formula & symmetry & case & theory & remark & result & experiment \\
\hline
ZnCa$_{3}$O$_{4}$ & No. 215 & - & GGA-PBE & - & electron effective mass m* 0.38 m₀ & - \\
cobalt aluminide & - & slab model of the (110) surface, about 10 Å thick, with platinum in place of the outermost aluminum & r2SCAN+rVV10 & - & density of states N(E) averaged over approximately E$_{F}$ ± 0.2 eV 0.578 states/eV per atom; near-E$_{F}$ spin polarization -40.03 %; highest spin magnetic moment among all atomic sites 1.878 μ_B & - \\
MoWO$_{6}$ & No. 26 & 2D sheet, 3-layer slab & rVV10 & - & ⟨d$_{NN}$⟩ 1.791 Å; thickness t measured between outermost atomic centres 20.67 Å; mean interlayer spacing ⟨d⟩ 7.129 Å & - \\
Zr$_{2}$HfCN$_{2}$ & No. 71 & (0 0 1) surface plane, 14.7 Å thick film & GGA-PBE & - & density of states N(E) averaged over approximately E$_{F}$ ± 0.2 eV 0.346 states/eV per atom & - \\
ZrOs & Pm-3m & Co substituting for Os, 12.5% Co & GGA-PBE & - & near-E$_{F}$ spin polarization 22.27 %; total spin moment per cell 1.029 μ_B; highest spin magnetic moment among all atomic sites 1.157 μ_B & - \\
MgZnO2 & R-3m & (11-20) surface, 9.0 Å film & GGA-PBE & doubtful: it includes the strain energy of another functional's geometry & surface formation energy 1.66 J m⁻² & - \\
InAl$_{3}$Ga$_{4}$O$_{12}$ & No. 146 & - & GGA-PBEsol & doubtful: it includes the strain energy of another functional's geometry & ΔH$_{mix}$ relative to GaAlO$_{3}$ (R-3) and GaInO$_{3}$ (R-3) 31.27 meV atom⁻¹ & - \\
ZnS & - & (10-10) film, about 13 Å thick, with Se for the outermost S & GGA-PBEsol & - & ionization potential (IP) 5.61 eV & - \\
trisodium vanadate & No. 121 & tin on the vanadium site ($\mathrm{Sn_{V}}$), 1 of 4 replaced & r2SCAN+D3(BJ)-ATM & - & total spin moment per cell 0.981 μ_B; highest spin magnetic moment among all atomic sites 0.200 μ_B & - \\
Nb$_{4}$AsP$_{3}$ & No. 5 & neutral missing phosphorus atom ($\mathrm{v_{P}}$) (site 1 of 2), 32-atom host supercell, chemical potentials taken from the elemental phases & GGA-PBE & - & formation energy E$_{f}$ 4.29 eV & - \\
InSbSe$_{3}$ & No. 160 & - & PBE+D4 & - & C$_{13}$ 23.57 GPa; C$_{33}$ 40.74 GPa; C$_{44}$ 13.76 GPa; Hill-averaged Poisson ratio 0.296 & - \\
La$_{2}$C$_{2}$IBr & - & neutral missing lanthanum atom ($\mathrm{v_{La}}$) (5-fold site) in a sheet, calculated in a cell of 24 atoms & GGA-PBEsol & doubtful & workfunction 4.47 eV & - \\
RuNbO4 & Cmmm & - & GGA-PBE & - & average volume per atom 11.4 Å³ per atom & - \\
zincblende boron phosphide & No. 216 & (1 1 0) surface plane, 6.4 Å thick film & HSE06@PBE & - & calculated band gap 1.44 eV & bulk BP (zinc blende, F-43m): band gap = 2.0 eV \\
SnSiGe$_{2}$S$_{8}$ & No. 5 & - & PET-OMat-S (machine-learned potential) & - & bulk modulus 17 GPa & - \\
SnSi7 & Cm & neutral Sn vacancy, 32-atom cell, Si-rich & GGA-PBE & doubtful: it includes the strain energy of another functional's geometry & formation energy E$_{f}$ 3.06 eV & - \\
Hg2STe & P-4m2 & As substituting for S, under -0.5% of biaxial strain in the (001) plane, 1 in 8 & GGA-PBE & - & substitutional energy 0.80 eV & - \\
hexagonal close-packed rhodium metal & - & (0001) surface plane, 10.8 Å thick film & rSCAN & - & workfunction 5.30 eV & Rh (Fm-3m): work function = 4.58 eV (outgassed surface, thermionic emission) \\
zinc chromite & No. 141 & nitrogen on the oxygen site ($\mathrm{N_{O}}$), 1 of 16 replaced & GGA-PBE & - & total spin moment per cell 1.001 μ_B; highest spin magnetic moment among all atomic sites 2.754 μ_B & - \\
Hf$_{4}$CN$_{3}$ & No. 12 & - & PET-OMat-S (machine-learned potential) & - & shear modulus (VRH average) 151.0 GPa; polycrystalline Young's modulus (Hill) 377.0 GPa; Hill-averaged Poisson ratio 0.248; isotropic aggregate V$_{P}$ 5.801 km/s; isotropic aggregate V$_{S}$ 3.357 km/s; elastic-constant Debye temperature T$_{D}$ 486.0 K & - \\
MgHgS$_{2}$ & No. 156 & - & GGA-PBEsol & - & lattice parameter a 4.098 Å; lattice parameter c 6.599 Å; volumetric mass density 4.999 g/cm³; ⟨d$_{NN}$⟩ 2.479 Å; avg. distance from S to its 4 NNs 2.500 Å & - \\
CrAgTe$_{2}$ & No. 164 & (11-20) surface plane, 8.3 Å thick film & AM05 & - & magnetic moment 0.75 μB per atom & - \\
ilmenite-type magnesium metastannate & No. 148 & copper on the magnesium site ($\mathrm{Cu_{Mg}}$), 1 of 8 replaced & PET-OMat-S (machine-learned potential) & - & substitutional energy 5.18 eV & - \\
Be$_{2}$CaGe$_{2}$ & No. 129 & (1 0 0) surface plane, 4.0 Å thick film & PBEsol+D3 & - & workfunction 3.83 eV & - \\